formula	system	method	remark	log10 of an upper bound on the high-pressure rate constant in s⁻¹ (200 °C)	log10 of an upper bound on the high-pressure rate constant in s⁻¹ (300 °C)	log10 of an upper bound on the high-pressure rate constant in s⁻¹ (400 °C)
gas-phase reaction Ru(C6H6)(C4H6) → Ru(C6H6) + butadiene	C4H6: butadiene	a collision-limit estimate on r2SCAN-D4//PBE0-D3(BJ)	not checked against measurements	-19.1	-12.3	-7.5
gas-phase reaction Sn(iPr)(NMe2)3 → Sn(NMe2)3 + iPr	-	a collision-limit estimate on CCSD(T)//PBE0-D3(BJ)	not checked against measurements	-6.1	-1.5	1.8